formula; symmetry; case; method; result
Cu2FeSn; Amm2; at 2 GPa; DFT (PBE); "largest Cu–ligand distance in the first coordination shell 2.948 Å; (V − V0)/V0 -1.731 %"
CuWO4; P-1; -; DFT (PBE); largest Cu–ligand distance in the first coordination shell 1.995 Å
Cu5CoSn2; Pmm2; -; DFT (PBE); largest Cu–ligand distance in the first coordination shell 3.055 Å
AuCuIn; Cmcm; under biaxial strain of -1% in the (001) plane; DFT (PBE); "largest Cu–ligand distance in the first coordination shell 2.859 Å; strain along the (001) plane normal 1.063 %"